[hybrid DFT (HSE06)] monoclinic Cu₃Zn₂SbO₆ (C2/m): net magnetic moment = 0.00 μB/atom
[DFT (r2SCAN)] rhombohedral Sc₆Zr₂WC₈ (R3̄), He in an interstitial position: change of the cell's net moment with one He atom added = 0.00 μB
[DFT (r2SCAN)] tetragonal TaNiRh (I4mm): volume = 14.1 Å³/atom
[DFT (r2SCAN)] PbV2O6 (Pbcn): net magnetic moment = 0.00 μB/atom